DFT results

| compound | system | method | remark | result |
|---|---|---|---|---|
| Sn + Au system (two neutral atoms in free space) | lowest-lying state found, measured from the free-atom dissociation limit | scalar-relativistic Hartree-Fock | not checked against measurements | V(r = 0.9 Å) 517.1 eV; V(r = 1 Å) 330.4 eV; V(r = 1.1 Å) 214.7 eV; V(r = 1.2 Å) 141.1 eV; V(r = 1.3 Å) 91.48 eV; V(r = 1.4 Å) 59.19 eV |
| Mn + Zr system (two neutral atoms in free space) | lowest-lying state found, measured from the free-atom dissociation limit | scalar-relativistic CCSD(T) | not checked against measurements | V(r = 0.8 Å) 294.9 eV; V(r = 0.9 Å) 167.9 eV; V(r = 1 Å) 97.68 eV; V(r = 1.1 Å) 57.15 eV; V(r = 1.2 Å) 32.82 eV; V(r = 2 Å) -0.239 eV |
| Rb + Hg system (two neutral atoms in free space) | lowest-lying state found, measured from the free-atom dissociation limit | scalar-relativistic PBE0 | not checked against measurements | V(r = 1.4 Å) 50.83 eV; V(r = 1.5 Å) 35.28 eV; V(r = 1.6 Å) 24.85 eV; V(r = 1.8 Å) 12.89 eV; V(r = 2 Å) 7.065 eV; V(r = 2.2 Å) 4.046 eV |
| C + Zr system (two neutral atoms in free space) | lowest-lying state found, measured from the free-atom dissociation limit | scalar-relativistic LDA | not checked against measurements | V(r = 0.125 Å) 11111.3 eV; V(r = 0.15 Å) 8016.0 eV; V(r = 0.2 Å) 4674.5 eV; V(r = 0.25 Å) 3027.8 eV; V(r = 0.3 Å) 2026.4 eV; V(r = 0.35 Å) 1386.8 eV |
| H + B system (two neutral atoms in free space) | lowest-lying state found, measured from the free-atom dissociation limit | scalar-relativistic LDA | not checked against measurements | V(r = 0.25 Å) 111.9 eV; V(r = 0.3 Å) 79.94 eV; V(r = 0.35 Å) 58.09 eV; V(r = 0.4 Å) 42.44 eV; V(r = 0.45 Å) 30.92 eV; V(r = 0.5 Å) 22.32 eV |
| an isolated pair of neutral Mn and Cd atoms | lowest electronic state found, relative to the separate atoms | scalar-relativistic Hartree-Fock | not checked against measurements | V(r = 1.3 Å) 48.32 eV; V(r = 1.4 Å) 32.92 eV; V(r = 1.5 Å) 22.75 eV; V(r = 1.6 Å) 15.99 eV; V(r = 1.8 Å) 8.250 eV; V(r = 2 Å) 4.476 eV |
| Mo + Te system (two neutral atoms in free space) | lowest-lying state found, measured from the free-atom dissociation limit | scalar-relativistic r2SCAN | not checked against measurements | V(r = 2.4 Å) -2.454 eV |
| an isolated pair of neutral Ni and Sr atoms | lowest electronic state found, relative to the separate atoms | scalar-relativistic LDA | not checked against measurements | V(r = 1.2 Å) 36.23 eV; V(r = 1.3 Å) 20.78 eV; V(r = 1.4 Å) 11.13 eV; V(r = 1.5 Å) 5.192 eV; V(r = 1.6 Å) 1.594 eV; V(r = 1.8 Å) -1.777 eV |
| Ti + Pb system (two neutral atoms in free space) | lowest-lying state found, measured from the free-atom dissociation limit | scalar-relativistic CCSD(T) | not checked against measurements; lacks spin-orbit coupling, which matters here; less sure, as one determinant describes the pair poorly | V(r = 1.6 Å) 17.64 eV; V(r = 2.4 Å) -0.758 eV |
| N + Sr system (two neutral atoms in free space) | lowest-lying state found, measured from the free-atom dissociation limit | scalar-relativistic ωB97M-V | not checked against measurements | V(r = 1 Å) 42.32 eV; V(r = 1.1 Å) 24.97 eV; V(r = 1.2 Å) 14.70 eV; V(r = 1.3 Å) 8.571 eV; V(r = 1.4 Å) 4.807 eV; V(r = 1.5 Å) 2.400 eV |
| C + Na system (two neutral atoms in free space) | lowest-lying state found, measured from the free-atom dissociation limit | scalar-relativistic Hartree-Fock | not checked against measurements | V(r = 1.3 Å) 8.110 eV; V(r = 1.4 Å) 5.613 eV; V(r = 1.5 Å) 3.333 eV; V(r = 1.6 Å) 1.674 eV; V(r = 1.8 Å) -0.265 eV; V(r = 2 Å) -1.077 eV |
| Al + S system (two neutral atoms in free space) | lowest-lying state found, measured from the free-atom dissociation limit | scalar-relativistic Hartree-Fock | not checked against measurements | V(r = 0.9 Å) 84.37 eV; V(r = 1 Å) 58.08 eV; V(r = 1.1 Å) 39.94 eV; V(r = 1.2 Å) 26.58 eV; V(r = 1.3 Å) 16.65 eV; V(r = 1.4 Å) 9.508 eV |
| an isolated pair of neutral Ca and Xe atoms | lowest electronic state found, relative to the separate atoms | scalar-relativistic ωB97M-V | not checked against measurements | V(r = 2 Å) 7.949 eV; V(r = 2.2 Å) 4.324 eV; V(r = 2.4 Å) 2.408 eV; V(r = 2.6 Å) 1.398 eV; V(r = 2.8 Å) 0.854 eV; V(r = 3 Å) 0.543 eV |
| Cr + Tl system (two neutral atoms in free space) | lowest-lying state found, measured from the free-atom dissociation limit | scalar-relativistic LDA | not checked against measurements | V(r = 0.3 Å) 10708.8 eV; V(r = 0.35 Å) 7115.9 eV; V(r = 0.4 Å) 4847.4 eV; V(r = 0.45 Å) 3418.2 eV; V(r = 0.5 Å) 2480.1 eV; V(r = 0.6 Å) 1359.2 eV |
| Sb + W system (two neutral atoms in free space) | lowest-lying state found, measured from the free-atom dissociation limit | scalar-relativistic PBE0 | not checked against measurements; lacks spin-orbit coupling, which matters here | V(r = 1.1 Å) 189.1 eV; V(r = 1.2 Å) 124.5 eV; V(r = 1.3 Å) 82.56 eV; V(r = 1.4 Å) 54.82 eV; V(r = 1.5 Å) 36.11 eV; V(r = 1.6 Å) 23.05 eV |
| Ti + Ni system (two neutral atoms in free space) | lowest-lying state found, measured from the free-atom dissociation limit | scalar-relativistic PBE0 | not checked against measurements | V(r = 1.1 Å) 34.96 eV; V(r = 1.2 Å) 19.64 eV; V(r = 1.3 Å) 10.55 eV; V(r = 1.4 Å) 5.280 eV; V(r = 1.5 Å) 2.264 eV; V(r = 1.6 Å) 0.538 eV |
| Pd + Xe system (two neutral atoms in free space) | lowest-lying state found, measured from the free-atom dissociation limit | scalar-relativistic Hartree-Fock | not checked against measurements | V(r = 0.35 Å) 9196.6 eV; V(r = 0.4 Å) 6386.2 eV; V(r = 0.45 Å) 4634.7 eV; V(r = 0.5 Å) 3448.7 eV; V(r = 0.6 Å) 1964.0 eV; V(r = 0.7 Å) 1143.1 eV |
| Ne + Se system (two neutral atoms in free space) | lowest-lying state found, measured from the free-atom dissociation limit | scalar-relativistic PBE0 | not checked against measurements | V(r = 1.6 Å) 4.402 eV; V(r = 1.8 Å) 2.616 eV; V(r = 2 Å) 1.573 eV; V(r = 2.2 Å) 0.782 eV; V(r = 2.4 Å) 0.381 eV; V(r = 2.6 Å) 0.180 eV |
| Co + Sb system (two neutral atoms in free space) | lowest-lying state found, measured from the free-atom dissociation limit | scalar-relativistic r2SCAN | not checked against measurements; r2SCAN's free Co atom has a configuration that isn't the lowest in CCSD(T) | V(r = 1 Å) 158.8 eV; V(r = 1.1 Å) 99.38 eV; V(r = 1.2 Å) 62.42 eV; V(r = 1.3 Å) 39.89 eV; V(r = 1.4 Å) 25.33 eV; V(r = 1.5 Å) 15.45 eV |
| Al + In system (two neutral atoms in free space) | lowest-lying state found, measured from the free-atom dissociation limit | scalar-relativistic CCSD(T) | not checked against measurements | V(r = 1.8 Å) 3.868 eV; V(r = 2 Å) 0.989 eV; V(r = 2.2 Å) -0.401 eV; V(r = 2.4 Å) -0.972 eV |
| Y + Pd system (two neutral atoms in free space) | lowest-lying state found, measured from the free-atom dissociation limit | scalar-relativistic Hartree-Fock | not checked against measurements | V(r = 1.3 Å) 46.56 eV; V(r = 1.4 Å) 29.10 eV; V(r = 1.5 Å) 17.81 eV; V(r = 1.6 Å) 10.85 eV; V(r = 1.8 Å) 3.506 eV; V(r = 2 Å) 0.645 eV |
| Ne + Pb system (two neutral atoms in free space) | lowest-lying state found, measured from the free-atom dissociation limit | scalar-relativistic ωB97M-V | not checked against measurements; lacks spin-orbit coupling, which matters here | V(r = 0.9 Å) 168.7 eV; V(r = 1 Å) 109.4 eV; V(r = 1.1 Å) 69.99 eV; V(r = 1.2 Å) 44.81 eV; V(r = 1.3 Å) 28.84 eV; V(r = 1.4 Å) 18.70 eV |
| Fe + Te system (two neutral atoms in free space) | lowest-lying state found, measured from the free-atom dissociation limit | scalar-relativistic Hartree-Fock | not checked against measurements | V(r = 2.2 Å) 0.200 eV |
| an isolated pair of neutral Al and Sr atoms | lowest electronic state found, relative to the separate atoms | scalar-relativistic LDA | not checked against measurements | V(r = 1.1 Å) 73.77 eV; V(r = 1.2 Å) 50.82 eV; V(r = 1.3 Å) 34.92 eV; V(r = 1.4 Å) 24.16 eV; V(r = 1.5 Å) 16.91 eV; V(r = 1.6 Å) 12.02 eV |
| K + Y system (two neutral atoms in free space) | lowest-lying state found, measured from the free-atom dissociation limit | scalar-relativistic MP2 | not checked against measurements | V(r = 2.6 Å) 1.219 eV; V(r = 2.8 Å) 0.831 eV; V(r = 3 Å) 0.611 eV |
| Zn + Hf system (two neutral atoms in free space) | lowest-lying state found, measured from the free-atom dissociation limit | scalar-relativistic MP2 | not checked against measurements; lacks spin-orbit coupling, which matters here | V(r = 1.6 Å) 12.16 eV; V(r = 2.4 Å) 0.263 eV; V(r = 2.6 Å) -0.130 eV |
| Au + Hg system (two neutral atoms in free space) | lowest-lying state found, measured from the free-atom dissociation limit | scalar-relativistic MP2 | not checked against measurements | V(r = 1.5 Å) 44.96 eV; V(r = 1.6 Å) 28.74 eV; V(r = 1.8 Å) 11.04 eV; V(r = 2 Å) 3.552 eV; V(r = 2.2 Å) 0.596 eV; V(r = 2.4 Å) -0.402 eV |
| K + I system (two neutral atoms in free space) | lowest-lying state found, measured from the free-atom dissociation limit | scalar-relativistic CCSD(T) | not checked against measurements | V(r = 1.5 Å) 31.57 eV; V(r = 1.6 Å) 22.72 eV; V(r = 1.8 Å) 11.25 eV; V(r = 2 Å) 4.470 eV; V(r = 2.2 Å) 0.550 eV; V(r = 2.4 Å) -1.611 eV |
| an isolated pair of neutral Ti and Te atoms | lowest electronic state found, relative to the separate atoms | scalar-relativistic r2SCAN | not checked against measurements | V(r = 0.6 Å) 1060.9 eV; V(r = 0.7 Å) 620.9 eV; V(r = 0.8 Å) 389.5 eV; V(r = 0.9 Å) 257.2 eV |
| an isolated pair of neutral Si and Hg atoms | lowest electronic state found, relative to the separate atoms | scalar-relativistic PBE0 | not checked against measurements | V(r = 2 Å) 0.779 eV; V(r = 2.2 Å) -0.295 eV; V(r = 2.4 Å) -0.638 eV |
| Ag + Ta system (two neutral atoms in free space) | lowest-lying state found, measured from the free-atom dissociation limit | scalar-relativistic r2SCAN | not checked against measurements; lacks spin-orbit coupling, which matters here | V(r = 1.1 Å) 151.2 eV; V(r = 1.2 Å) 95.62 eV; V(r = 1.3 Å) 60.70 eV; V(r = 1.4 Å) 38.61 eV; V(r = 1.5 Å) 24.50 eV; V(r = 1.6 Å) 15.40 eV |
| Pd + Pt system (two neutral atoms in free space) | lowest-lying state found, measured from the free-atom dissociation limit | scalar-relativistic r2SCAN | not checked against measurements | V(r = 0.9 Å) 431.3 eV; V(r = 1 Å) 263.5 eV |